Calculated properties

formula; symmetry; theory; bulk modulus K [GPa]
trigonal B2GaP3; No. 156; PBEsol; 124
trigonal Ru3P2 (ruthenium phosphide); No. 164; MACE-MPA-0 (machine-learned potential); 251
Y5AsSb4; I4/mmm; MACE-MPA-0 (machine-learned potential); 61
rhombohedral As2Ga7P5; No. 160; PET-OMat-S (machine-learned potential); 71